## Mg2FeCu7In2 (P21), middle pair
GGA-PBEsol results
DOS within ~0.4 eV of E_F: 0.528 states/eV per atom
DOS spin polarization near E_F: -20.92 %
cell spin magnetic moment: 5.19 μB
largest atomic spin magnetic moment: 2.552 μB

## LaIrAl3 (I4mm), (100) surface, 10.7 Å film
HSE results
calculated band gap: 0.0 eV

## CuK₂O₂, slab cut parallel to the (110) plane, about 11 Å thick (on the ordered crystal's own axes), with Hg for the outermost Cu
r²SCAN results
magnetization M: 0.1 μB/atom

## Pt6Ni5P (Immm), (010) surface, 10.4 Å film
r2SCAN+rVV10 results
DOS within ~0.2 eV of E_F: 0.835 states/eV per atom
DOS spin polarization near E_F: -49.60 %
largest atomic spin magnetic moment: 1.161 μB

## Bi₃Ir₄SbSe₄ (R3)
r²SCAN results
directionally averaged hole effective mass (harmonic mean): 0.368 m_e
median of the optical transition energies: 3.033 eV
formation energy referenced to the P213 phases of IrBiSe and IrSbSe: 3.955 meV per atom

## AlIrBaO₆ (P312), neutral argon interstitial, 54-atom cell, from the pure elements
PET-OMat-S (machine-learned potential) results
formation enthalpy: 2.1 eV

## K2NaInP2 (C2/c), neutral H interstitial, 24-atom cell
WC results
calculated largest energy gap near the Fermi level: 1.014 eV
calculated occupied-unoccupied gap: 0.000 eV

## AlMg₃Sr₄ (P4/mmm), (110) surface plane, 5.7 Å film
HSE results
DOS within ~0.2 eV of E_F: 0.750 states/eV per atom

## La3Cu (Imm2), (100) surface, 5.4 Å film
HSE results
remark: doubtful
DOS within ~0.2 eV of E_F: 1.028 states/eV per atom

## IrCuS₂ (C2/m), (100) surface plane, 5.8 Å film
HLE16 results
remark: doubtful: the cells may differ in a second way, such as a distortion that only some of them made, so their differences needn't come from the stated change
conduction band minimum below the vacuum level: 3.8 eV

## Sr2CuSi2O7 (P-421m), Li substituting for Cu, 1 in 4
GGA-PBEsol results
substitutional energy: -2.4 eV

## AuPd₅ (C2/m), (100) surface plane, 6.8 Å film
r²SCAN results
surface energy per unit area: 1.5 J/m^2

## FeNbGe2 (P4/nmm)
r2SCAN+rVV10 results
DOS within ~0.4 eV of E_F: 0.372 states/eV per atom
DOS spin polarization near E_F: -33.92 %
largest atomic spin magnetic moment: 2.875 μB

## Cu₃O (P3̄1m)
HSE results
V/N: 11 Å³/atom

## Ga₂Cu₂MgSr (P3̄m1), (112̄0) surface plane, 8.5 Å film
r²SCAN results
average nearest-neighbor distance: 2.631 angstrom
distance between the top and bottom atomic planes of the slab: 6.581 angstrom
shortest interatomic distance: 2.419 angstrom

## Hf₃S₅Te (P31m), isolated sheet, 2 layers
mBEEF results
remark: doubtful
conduction band minimum below the vacuum level: 5.1 eV

## AgLaF₄ (P4/mmm), (101) surface plane, 9.9 Å film
r²SCAN results
surface energy per unit area: 0.4 J/m^2

## Al₃Cu₈Ru (P3m1), neutral missing copper atom (site 6 of 8), 36-atom cell, from the pure elements
r²SCAN results
formation enthalpy: 0.5 eV

## TiHfS₂Se₂, isolated sheet
HSE results
conduction band minimum below the vacuum level: 5.2 eV

## TaAlCa₂O₆ (P2₁/c)
r²SCAN results
V/N: 11 Å³/atom

## InAl7P5As3 (Cm), neutral Cu interstitial, 32-atom cell, from the pure elements
WC results
remark: doubtful: it includes the strain energy of another functional's geometry
formation enthalpy: 1.8 eV

## Al₇Cr (Fm3̄m), neutral missing aluminum atom (next to 10 Al and 2 Cr), 32-atom cell
rev-vdW-DF2 results
DOS within ~0.4 eV of E_F: 0.499 states/eV per atom
DOS spin polarization near E_F: 6.09 %
largest atomic spin magnetic moment: 2.811 μB

## In₄TeSe₂S (Pm), tin substituting for indium (site 4 of 8), 1 in 16
optPBE-vdW results
substitutional energy: 1.0 eV

## stannite-type SnCdCu₂Se₄, chromium substituting for copper, 1 in 10
r²SCAN results
remark: doubtful: the moment doesn't fit the electron count, so bands are partly filled on this k-mesh
cell spin magnetic moment: 4.75 μB
largest atomic spin magnetic moment: 3.904 μB

## HfMnF₆ (Fm3̄m), neutral manganese on the hafnium site, 32-atom cell
HSE results
remark: doubtful
calculated largest energy gap near the Fermi level: 1.962 eV

## In₇Co₃ (Im3̄m), neutral missing indium atom (4-fold site), 40-atom cell
GGA-PBEsol results
DOS within ~0.4 eV of E_F: 0.937 states/eV per atom
DOS spin polarization near E_F: -35.27 %
cell spin magnetic moment: 6.923 μB
largest atomic spin magnetic moment: 0.920 μB

## rock-salt GaN (Fm-3m), (110) surface, 10.5 Å film
r²SCAN results
average nearest-neighbor distance: 2.042 angstrom
distance between the top and bottom atomic planes of the slab: 8.790 angstrom
shortest interatomic distance: 1.981 angstrom

## GaSb (R3̄m), (112̄0) surface plane, 8.7 Å film
GGA-PBEsol results
conduction band minimum below the vacuum level: 4.2 eV
measured: GaSb (F-43m): electron affinity = 4.03 eV

## LaNaSe₂ (R3̄m), (112̄0) surface plane, 13.0 Å film
GGA-PBEsol results
ionization potential: 4.6 eV

## Cu₂C₃S₃ (P1̄), silicon substituting for carbon (site 3 of 3), 1 in 12
r²SCAN results
substitutional energy: 1.2 eV

## PdTa₈ (I4/mmm), (100) surface plane, 4.8 Å film
r²SCAN results
remark: doubtful
DOS within ~0.2 eV of E_F: 0.851 states/eV per atom

## Pt₃Mg₅ (I4/mcm), (101) surface plane, 4.7 Å film
HSE results
remark: doubtful
DOS within ~0.2 eV of E_F: 0.316 states/eV per atom